Computed values

As2Co4Y [P42/mnm, tetragonal] was studied in r2SCAN, where its Y 4d orbital occupancy per atom equals 2.4, its Co 3d orbital occupancy per atom equals 7.8, its DOS-weighted average of E − E_F over occupied Co 3d states equals -2.23 eV, its As 4s orbital occupancy per atom equals 1.5, its DOS-weighted average of E − E_F over occupied As 4s states equals -12.30 eV and its As 4p orbital occupancy per atom equals 3.9.
Within r²SCAN+U, Ba2FeNbO6 [P63/mmc, hexagonal] is found to have an O 2p orbital occupancy per atom of 5.1 and a normalized first moment of the occupied O 2p projected density of states about the VBM of -2.60 eV.
CuF6Zn2 [P42/mnm, tetragonal] was studied in r²SCAN+U, where its Cu 3d orbital occupancy per atom equals 9.1, its normalized first moment of the occupied Cu 3d projected density of states about the VBM equals -3.00 eV, its Zn 3d orbital occupancy per atom equals 10, its normalized first moment of the occupied Zn 3d projected density of states about the VBM equals -3.32 eV, its F 2p orbital occupancy per atom equals 5.8 and its normalized first moment of the occupied F 2p projected density of states about the VBM equals -3.26 eV.
Li3CrPu3S8 [R-3m] was studied in r2SCAN, where its Cr 3d orbital occupancy per atom equals 4.6, its DOS-weighted average of E − E_F over occupied Cr 3d states equals -2.39 eV, its Pu 6d orbital occupancy per atom equals 2.1, its Pu 5f orbital occupancy per atom equals 5.2, its DOS-weighted average of E − E_F over occupied Pu 5f states equals -1.19 eV and its S 3p orbital occupancy per atom equals 4.7.
Au3Sn2Zn2 [C2/m, monoclinic] was studied in r2SCAN, where its Au 5d orbital occupancy per atom equals 9.7, its DOS-weighted average of E − E_F over occupied Au 5d states equals -5.09 eV, its Zn 3d orbital occupancy per atom equals 10, its DOS-weighted average of E − E_F over occupied Zn 3d states equals -7.80 eV, its Sn 5s orbital occupancy per atom equals 1.8 and its DOS-weighted average of E − E_F over occupied Sn 5s states equals -6.82 eV.
W2Ru5Ir [I4/mmm] was studied in r2SCAN, where its W 5d orbital occupancy per atom equals 4.7, its DOS-weighted average of E − E_F over occupied W 5d states equals -3.35 eV, its Ru 4d orbital occupancy per atom equals 7.2, its DOS-weighted average of E − E_F over occupied Ru 4d states equals -2.94 eV, its Ir 5d orbital occupancy per atom equals 7.8 and its DOS-weighted average of E − E_F over occupied Ir 5d states equals -3.73 eV.
Within r²SCAN+rVV10, C4H7Cl3O [P21/c, monoclinic] is found to have a C 2p orbital occupancy per atom of 2.7, a normalized first moment of the occupied C 2p projected density of states about the VBM of -5.09 eV, a H 1s orbital occupancy per atom of 0.6, a normalized first moment of the occupied H 1s projected density of states about the VBM of -4.80 eV, an O 2p orbital occupancy per atom of 4.6 and a normalized first moment of the occupied O 2p projected density of states about the VBM of -3.13 eV.
Within r²SCAN+rVV10, C34H20F4O2 [P-1, triclinic] is found to have a C 2p orbital occupancy per atom of 2.5, a normalized first moment of the occupied C 2p projected density of states about the VBM of -6.37 eV, a H 1s orbital occupancy per atom of 0.6, a normalized first moment of the occupied H 1s projected density of states about the VBM of -7.52 eV, an O 2p orbital occupancy per atom of 3.9 and a normalized first moment of the occupied O 2p projected density of states about the VBM of -6.75 eV.
Within r2SCAN, Ag4GeO4 [P-1, triclinic] is found to have an Ag 4d orbital occupancy per atom of 9.8, a normalized first moment of the occupied Ag 4d projected density of states about the VBM of -2.65 eV, a Ge 4s orbital occupancy per atom of 0.5, a normalized first moment of the occupied Ge 4s projected density of states about the VBM of -8.00 eV, a Ge 4p orbital occupancy per atom of 1.0 and a normalized first moment of the occupied Ge 4p projected density of states about the VBM of -5.09 eV.
BiCrO4Cl [C2/m] was studied in r2SCAN, where its Bi 6s orbital occupancy per atom equals 1.8, its normalized first moment of the occupied Bi 6s projected density of states about the VBM equals -7.98 eV, its Bi 6p orbital occupancy per atom equals 1.2, its normalized first moment of the occupied Bi 6p projected density of states about the VBM equals -3.76 eV, its Cr 3d orbital occupancy per atom equals 3.9 and its normalized first moment of the occupied Cr 3d projected density of states about the VBM equals -3.93 eV.
Within r2SCAN, CuPd3Zn12 [P4/mmm, tetragonal] is found to have a Pd 4d orbital occupancy per atom of 9.6, a DOS-weighted average of E − E_F over occupied Pd 4d states of -3.60 eV, a Cu 3d orbital occupancy per atom of 9.8, a DOS-weighted average of E − E_F over occupied Cu 3d states of -3.50 eV, a Zn 3d orbital occupancy per atom of 10 and a DOS-weighted average of E − E_F over occupied Zn 3d states of -7.84 eV.
Within r2SCAN, In2La6Y [C2/m, monoclinic] is found to have a La 5d orbital occupancy per atom of 2.3, a DOS-weighted average of E − E_F over occupied La 5d states of -1.01 eV, a La 4f orbital occupancy per atom of 0.1, a DOS-weighted average of E − E_F over occupied La 4f states of -0.67 eV, an Y 4d orbital occupancy per atom of 1.8 and a DOS-weighted average of E − E_F over occupied Y 4d states of -1.09 eV.